DFT results

Calculations on the gas-phase ligand exchange SiH(N(CH3)2)3 + Al(CH3)3 → Si(CH3)(N(CH3)2)3 + AlH(CH3)2 with PBE0-D3(BJ) on a saddle from the learned potential OrbMol-v2 (remark: not checked against measurements; DFT didn't confirm this saddle) yield a transition-state electronic energy relative to the separated reactants (singlet path) of 37.1 kJ/mol.

Calculations on the formation of RuH2(CH2CHCHCH2)(CO)2 from Ru(CH2CHCHCH2)(CO)2 and H2 by gas-phase oxidative addition with ωB97M-V on a saddle from the learned potential OrbMol-v2 (remark: not checked against measurements; DFT didn't confirm this saddle) yield a transition-state electronic energy relative to the separated reactants (singlet path, step 2 of 2) of -68.4 kJ/mol.

With PW6B95-D3(BJ) on a saddle from the learned potential OrbMol-v2, we obtain for the homogeneous gas reaction IrH(CO)4 + SiH2 → Ir(SiH3)(CO)4 (bond insertion) (remark: not checked against measurements; DFT didn't confirm this saddle) a transition-state electronic energy relative to the separated reactants (singlet path) of -14.8 kJ/mol.

With ωB97M-V on a saddle from the learned potential OrbMol-v2, we obtain for the gas-phase oxidative addition NiCl2 + H2 → NiH2Cl2 (remark: not checked against measurements; DFT didn't confirm this saddle) a transition-state electronic energy relative to the separated reactants (quintet path, step 1 of 2) of 533.5 kJ/mol and a transition-state electronic energy relative to the separated reactants (quintet path, step 2 of 2) of 429.9 kJ/mol.

With r²SCAN-D4 on a saddle from the learned potential OrbMol-v2, we obtain for the gas-phase abstraction SiHCl3 + OH → SiCl3 + H2O (remark: not checked against measurements; DFT didn't confirm this saddle) a transition-state electronic energy relative to the separated reactants (doublet path) of -15.3 kJ/mol.

With PW6B95-D3(BJ) on a saddle from the learned potential OrbMol-v2, we obtain for the gas-phase abstraction MoH2Cp2 + H → MoHCp2 + H2 (remark: not checked against measurements; DFT didn't confirm this saddle) a transition-state electronic energy relative to the separated reactants (doublet path) of -22.8 kJ/mol.

With PBE0-D3(BJ) on a saddle from the learned potential OrbMol-v2, we obtain for gas-phase ligand exchange between Rh(CH2CHCH2)3 and AlH3 to form RhH(CH2CHCH2)2 and AlH2(CH2CHCH2) (remark: not checked against measurements; DFT didn't confirm this saddle) a transition-state electronic energy relative to the separated reactants (singlet path, step 2 of 2) of -53.3 kJ/mol.

Calculations on the homogeneous gas reaction ZrCl4 + SiF2 → Zr(SiClF2)Cl3 (bond insertion) with PBE0-D3(BJ) on a saddle from the learned potential OrbMol-v2 (remark: not checked against measurements; DFT didn't confirm this saddle) yield a transition-state electronic energy relative to the separated reactants (singlet path, step 2 of 2) of -46.5 kJ/mol.